CO release from adsorbed Ir(acac)(CO)2, leaving Ir(acac)(CO)* and CO*, over Ir(111) at a precoverage of 5.0 C2H5 per nm², 1.61 nm² cell, acac: acetylacetonate
functional: harmonic transition-state theory on r2SCAN+rVV10//rev-vdW-DF2
remark: the same calculation in rev-vdW-DF2 missed its lab check on clean surfaces' barriers; may be too fast, as any rise to the separated fragments isn't counted
log10 of the forward rate constant in s⁻¹ (200 °C): 10.9
log10 of the forward rate constant in s⁻¹ (300 °C): 11.3
log10 of the forward rate constant in s⁻¹ (400 °C): 11.5
log10 of the reaction probability per collision from the gas (300 °C, if the layer doesn't block it): 0.0